| Compound | Symmetry | Case | Theory | Result | observed |
|---|---|---|---|---|---|
| orthorhombic Y2GaAlN4 | Pmm2, no. 25 | - | LDA | computed lowest direct bandgap 1.188 eV | - |
| trigonal Sc2InN3 | P-3m1, no. 164 | +1.2% (0001) biaxial strain | HSE03 | computed lowest direct bandgap 3.192 eV | - |
| Sn4SSe7 | P3m1 | - | PBEsol | computed lowest direct bandgap 0.737 eV | - |
| orthorhombic RbInPdO3 | Imm2, no. 44 | - | MACE-MPA-0 (machine-learned potential) | lowest zone-center optical phonon frequency (negative if imaginary) -249.9 cm^-1 | - |
| monoclinic Ta4VCr2N7 | C2/m, no. 12 | - | HSE06 | maximum atom-resolved spin moment 2.367 Bohr magnetons | - |
| hexagonal ZnS | P63mc, no. 186 | +4.5% biaxial strain parallel to (0001), zero out-of-plane strain | MACE-MPA-0 (machine-learned potential) | E_strain 38.43 meV per atom; average in-plane stress (σ_xx + σ_yy)/2 (tensile > 0) 6.011 GPa | - |
| α-Si3N4 | P31c, no. 159 | - | GFN1-xTB (tight binding) | electron effective mass 0.88 m₀ | Si3N4 (amorphous): electron mass 0.5 m_e (film, approximate value) |
| ReO3-type WO3 | - | -1% (001) biaxial strain | PBEsol | computed lowest direct bandgap 1.579 eV | unstrained WO3 (P21/c): smallest direct gap 3.5 eV (direct optical gap, photoelectrochemical) |